Computed values

| Formula | Space group | System | Theory | Remark | Result | experiment |
|---|---|---|---|---|---|---|
| CdMnS2 | Cm | -1.2% uniaxial strain along [100] | DFT (LDA) | - | volume 22 Å³ per atom | - |
| Mg4MnO5 | I4/mmm | +2% biaxial strain in the (001) plane | DFT-PBEsol | - | net moment 0.5 μB per atom | - |
| B2Li3MnO6 | P21/c | - | DFT-r2SCAN | - | net moment 0.0 μB per atom | - |
| TiNbGe2Si2 | F222 | -1% uniaxial strain along [010] | PET-MAD-S 1.6 (machine-learned potential) | - | energy relative to the unstrained cell 1.041 meV/atom; uniaxial stress, positive in tension -2.260 GPa | - |
| CoCuMg14O16 | P4/mmm | -4.5% biaxial strain in the (001) plane, other dimensions held | DFT-PBEsol | doubtful: the run may have ended in a false, metastable or unconverged electronic or spin state | density of states within about 0.4 eV of the Fermi level 0.207 states/eV per atom; spin polarisation near the Fermi level -46.74 %; largest spin moment on one atom 2.220 μB | - |
| GeIn2S2Te2 | Imm2 | on the lattice of GeBi2S2Te2 | DFT-PBE | - | mean distance to the nearest neighbour 2.610 Å; mean distance from the In site to its first shell of neighbours 2.960 Å | - |
| As2In3P | C222 | - | r2SCAN+rVV10 | doubtful: it includes the strain energy of another functional's geometry | energy relative to the C2221 order 1.205 meV/atom | - |
| cubic AlP | - | on the lattice of GaP | GW (G0W0@PBE) | - | computed smallest direct gap 3.958 eV | unstrained AlP (cubic, F-43m): smallest direct gap = 3.6 eV (4.2 K, at Γ point) |
| MgPbS2 | R3m | - | PET-MAD-S 1.6 (machine-learned potential) | - | volume 28 Å³ per atom | - |
| Ge4Ni2Rh2Y3 | Immm | - | DFT-PBE | - | energy of formation -0.8 eV per atom | - |
| AgAs2BaRh | I-4m2 | - | DFT-PBEsol | - | density of states within about 0.2 eV of the Fermi level 0.668 states/eV per atom | - |
| BiSe4Ta | P-6m2 | - | SCAN | - | density of states within about 0.2 eV of the Fermi level 0.709 states/eV per atom | - |
| S4SbTa | P-6m2 | - | DFT (LDA) | - | elastic constant C33 58.89 GPa; elastic constant C44 4.41 GPa | - |
| Li2ZnCdP2 | P-4m2 | +2% uniaxial strain along [100], other dimensions held | CHGNet 0.3.0 (machine-learned potential) | - | energy relative to the unstrained cell 1.568 meV/atom; uniaxial stress, positive in tension 1.377 GPa | - |
| GeNiRuSi | Pmn21 | -2% uniaxial strain along [100] | DFT-r2SCAN | - | energy relative to the unstrained cell 3.636 meV/atom; uniaxial stress, positive in tension -4.293 GPa | - |
| CN2NbTi2 | P-3m1 | -4.5% biaxial strain in the (0001) plane | DFT-PBEsol | - | strain normal to the (0001) plane 3.986 % | - |
| CrS3Sb | - | two-dimensional crystal, -1.2% biaxial strain in its plane | WC | - | net moment 0.6 μB per atom | - |
| In3N7Sc3Y | I4mm | - | PET-OMat-S (machine-learned potential) | - | volume 13 Å³ per atom | - |
| ordered PbHf0.5Ti0.5O3 | Pmm2 | +1.6% biaxial strain in the (001) plane | DFT-PBE | - | lowest optical phonon at the zone centre (negative if imaginary) -122.7 cm⁻¹; mean electronic relative permittivity 6.365; long-wavelength refractive index (mean over directions) 2.523 | - |
| HfO2 | Pbcn | at 6 GPa | PW91 | - | hole mass (harmonic mean over directions) 2.507 m_e | - |
| N2NbZr | P-3m1 | - | DFT-PBEsol | - | density of states within about 0.4 eV of the Fermi level 0.401 states/eV per atom | - |
| AsGaIn2Sb2 | P3m1 | -1% uniaxial strain along [1-100] | PET-OMat-S (machine-learned potential) | - | energy relative to the unstrained cell 0.523 meV/atom; uniaxial stress, positive in tension -0.542 GPa | - |
| Ba2O9SrTi3 | Cmmm | -1.2% uniaxial strain along [010] | DFT-PBE | - | lattice constant a 5.661 Å; lattice constant b 16.73 Å; lattice constant c 4.006 Å; density 5.691 g/cm³; mean distance to the nearest neighbour 2.143 Å; shortest distance from Ba to its first shell of neighbours 2.792 Å | - |
| PtCu2Al2 | R3m | - | EAM (force field) | doubtful: it relaxed to a cell whose proportions differ from the given one's by over 8% | volume 14 Å³ per atom | - |